We ran HSE on w-Al$_{0.75}$Sc$_{0.25}$N:(Si,C) with Si substituting 2.08% of cations and C substituting 2.08% of anions (zero stress, one Al$_{35}$Sc$_{12}$SiCN$_{47}$ special quasirandom structure (SQS)) and found that its ε$_⊥$^S (static, E ⊥ c) is 8.99 and its ε$_∥$(0) for E ∥ c at fixed strain is 12.13.

When ZnF⁻ formation by gas-phase elimination of atomic Cl from ZnFCl⁻ is calculated with ωB97M-V//ωB97X-D3(BJ) (remark: not checked against measurements), the dissociation energy at 0 K is 3.43 eV.